{"formula": "thallium(I) iodide", "case": "2D form, +3% in-plane biaxial strain", "xc": "r²SCAN+rVV10", "energy relative to the unstrained structure [meV per atom]": 9.278, "average in-plane stress σ_2D (+ tensile, − compressive) [N/m]": 0.775}
{"formula": "Li3As", "sg": "P63/mmc", "xc": "GGA-PBEsol", "computed band gap E_g [eV]": 0.54}
{"formula": "rhombohedral Pt-Ni-Al compound Pt3NiAl4", "sg": "R3", "case": "(0001)-plane biaxial strain: +1%, cell clamped out of plane", "xc": "rev-vdW-DF2", "computed band gap E_g [eV]": 0.00}
{"formula": "Co2PtPd", "sg": "P4mm", "xc": "EAM (force field)", "elastic stiffness c44 [GPa]": 97.07}
{"formula": "SnSi3Ge4", "sg": "P-4m2", "case": "-0.8% uniaxial strain along [001]", "xc": "GFN1-xTB (tight binding)", "remark": "without LO-TO splitting", "ω_max(Γ) [cm-1]": 345}
{"formula": "InGaPSb", "sg": "Pmm2", "case": "-1.2% biaxial strain in the (100) plane", "xc": "SevenNet-l3i5+D3(BJ) (machine-learned potential)", "remark": "without LO-TO splitting", "ω_max(Γ) [cm-1]": 331}
{"formula": "cubic Cu-Hg compound CuHg3", "sg": "Fm-3m", "xc": "GGA-PBE", "remark": "doubtful: it includes the strain energy of another functional's geometry", "ΔE (vs. Pm-3m phase) [meV per atom]": 26.63}
{"formula": "trigonal GeSi5", "sg": "P3m1", "case": "(0001)-plane biaxial strain: +2.25%, cell clamped out of plane", "xc": "optB88-vdW", "energy relative to the unstrained structure [meV per atom]": 13.47, "mean in-plane stress σ_∥ (positive = tensile) [GPa]": 4.348}
{"formula": "orthorhombic Zn4S2SeTe", "sg": "Pmm2", "xc": "Stillinger-Weber (force field)", "isotropic shear modulus μ (Hill approximation) [GPa]": 29.93, "VRH Young's modulus [GPa]": 80.53, "Poisson's ratio from the Hill-averaged bulk and shear moduli": 0.345, "longitudinal sound speed in the polycrystalline material [km/s]": 5.116, "polycrystalline transverse sound velocity [km/s]": 2.488, "θ_D from elastic constants [K]": 293.3}
{"formula": "Ga3Al3P5As", "sg": "P3m1", "case": "-0.5% biaxial strain in the (0001) plane", "xc": "GGA-PBEsol", "CBM effective mass [m_0]": 0.31}
{"formula": "orthorhombic cadmium indium sulfide", "sg": "Fmm2", "experiment": "CdIn2S4 (Fd-3m): density = 5 g/cm³", "xc": "r2SCAN meta-GGA", "mass per unit volume [g/cm^3]": 4.302, "mean nearest-neighbor separation [angstrom]": 2.492}
{"formula": "trigonal Cd5ZnO6 (cadmium zinc oxide)", "sg": "P-3m1", "xc": "GGA-PBEsol", "heat of formation [eV per atom]": -1.11}
{"formula": "orthorhombic W2MoO9 (tungsten molybdenum oxide)", "sg": "Cmmm", "xc": "GGA-PBE", "remark": "doubtful: it includes the strain energy of another functional's geometry", "heat of formation [eV per atom]": -2.02}
{"formula": "rhombohedral Ga2TeSe", "sg": "R3m", "case": "-1.2% (0001) biaxial strain", "xc": "PET-OMAD-S+D3(BJ) (machine-learned potential)", "remark": "without LO-TO splitting", "ω_max(Γ) [cm-1]": 298}
{"formula": "cubic PbTiO3", "sg": "Pm-3m", "xc": "PBE0", "computed direct gap E_g,dir [eV]": 3.420}
{"formula": "Hf2TiMoSi4", "sg": "Pmmm", "xc": "PET-MAD-S 1.6 (machine-learned potential)", "minimum optical phonon frequency ω_min at the Γ point (imaginary modes negative) [cm-1]": -128.1}
{"formula": "cubic Laves phase lanthanum dialuminide", "experiment": "formation enthalpy = -36 kcal/mol, or -0.52 eV/atom (298 K)", "xc": "GGA-PBE", "heat of formation [eV per atom]": -0.51}
{"formula": "rhombohedral Bi2RuTiO6 (bismuth ruthenium titanium oxide)", "sg": "R3", "xc": "DFT-LDA", "remark": "doubtful: it includes the strain energy of another functional's geometry", "heat of formation [eV per atom]": -1.93}
{"formula": "Y2Se2HI", "sg": "Pmm2", "case": "-3% biaxial strain in the (010) plane", "xc": "GGA-PBEsol", "energy relative to the unstrained structure [meV per atom]": 14.60, "mean in-plane stress σ_∥ (positive = tensile) [GPa]": -3.511}
{"formula": "PbZnSe2 (lead zinc selenide)", "case": "2D form", "xc": "GGA-PBE", "computed band gap E_g [eV]": 1.17}
{"formula": "CsCl-type cobalt aluminide", "case": "at the lattice parameters of CoFe", "experiment": "unstrained CoAl (B2, Pm-3m): Young's modulus = 294 GPa", "xc": "MACE-MPA-0 (machine-learned potential)", "isotropic shear modulus μ (Hill approximation) [GPa]": 113.2, "VRH Young's modulus [GPa]": 281.2, "elastic stiffness c11 [GPa]": 296.8, "elastic stiffness c12 [GPa]": 124.5, "elastic stiffness c44 [GPa]": 135.8, "Poisson's ratio from the Hill-averaged bulk and shear moduli": 0.242}
{"formula": "monoclinic Ge3HfO8", "sg": "C2/m", "xc": "GGA-PBE", "volume [Å^3/atom]": 10.5}
{"formula": "trigonal Ga2CS", "sg": "P3m1", "xc": "PET-MAD-S 1.6 (machine-learned potential)", "remark": "without LO-TO splitting", "ω_max(Γ) [cm-1]": 643}
{"formula": "cubic nickel disilicide", "sg": "Fm-3m", "case": "at p = 16 GPa", "xc": "GGA-PBE", "minimum optical phonon frequency ω_min at the Γ point (imaginary modes negative) [cm-1]": 354.3}
{"formula": "ScInSiGeO7", "sg": "P1", "case": "+1.2% biaxial strain in the (001) plane", "xc": "r²SCANh", "computed band gap E_g [eV]": 4.85}
{"formula": "GeCr2SiTe6", "sg": "R3", "case": "+0.75% shear strain between [1-100] and [11-20]", "xc": "rVV10", "magnetic moment [Bohr magnetons per atom]": 0.60}
{"formula": "monoclinic HfGeSiSe6", "sg": "P2", "xc": "GGA-PBE", "heat of formation [eV per atom]": -0.36}
{"formula": "monoclinic In3GaP4 (indium gallium phosphide)", "sg": "Cm", "case": "-1% axial strain in the [001] direction", "xc": "r2SCAN meta-GGA", "maximum first-shell In–neighbour separation r_max [angstrom]": 2.566, "mean lateral strain ε_lat [%]": 0.263}
{"formula": "tetragonal zirconium silicon sulfide", "sg": "P4/nmm", "xc": "DFT-LDA", "isotropic shear modulus μ (Hill approximation) [GPa]": 104.3, "VRH Young's modulus [GPa]": 254.0, "elastic stiffness c11 [GPa]": 288.0, "elastic stiffness c12 [GPa]": 85.48, "elastic stiffness c13 [GPa]": 86.02, "elastic stiffness c33 [GPa]": 258.2}
{"formula": "rutile HfO2", "sg": "P42/mnm", "case": "+3% uniaxial strain along [110], other dimensions held", "experiment": "unstrained HfO2 (monoclinic, P21/c): band gap = 5.7 eV", "xc": "HSE03", "computed band gap E_g [eV]": 5.16}
{"formula": "monoclinic Ni-Sn-Bi compound Ni3Sn2Bi2", "sg": "C2/m", "case": "-1% (010) biaxial strain", "xc": "GGA-PBEsol", "unit-cell parameter a [angstrom]": 12.28, "lattice parameter b [angstrom]": 4.128, "c [angstrom]": 5.398, "mass per unit volume [g/cm^3]": 10.53, "mean nearest-neighbor separation [angstrom]": 2.622, "shortest Bi–X distance (X in the first shell) [angstrom]": 2.578}
{"formula": "InAlPAs", "sg": "R3m", "xc": "GGA-PBEsol", "CBM effective mass [m_0]": 0.08}